DFT results

r2SCAN meta-GGA gives trigonal AlAsO₄ in P3₁21, No. 152 an electronic permittivity of 2.56, an ionic permittivity of 2.37, a refractive index of 1.60, a birefringence of 0.014, a reflectance below the gap of 0.053 and an electronic polarisability of 6.75 Å³ per formula unit. In the lab, it shows a refractive index of 1.596 (trigonal, at 589.6 nm).
r²SCAN+U gives tetragonal InMgMnO₄ in P4₁22, No. 91 (at 600 K) a frequency below which heat is carried (50%) of 55 cm-1 and a frequency below which heat is carried (90%) of 121 cm-1.